Simulation summary

Q: What does DFT-r2SCAN give for a Ga atom (bonded to 4 O; 3.47 Å from the defect) at interstitial H (charge -1; as H on metal; nearest metals Zn at 1.6 Å, In at 2.1 Å, Zn at 2.8 Å, In at 3.0 Å and Ga at 3.3 Å) in non-crystalline InGaZnO4 (remark: such values missed their lab check; a learned potential made the glass; usually not the lowest form at this charge)?
A: The quadrupole coupling C_Q of ⁷¹Ga is -9.6 MHz and the field-gradient asymmetry η is 0.69.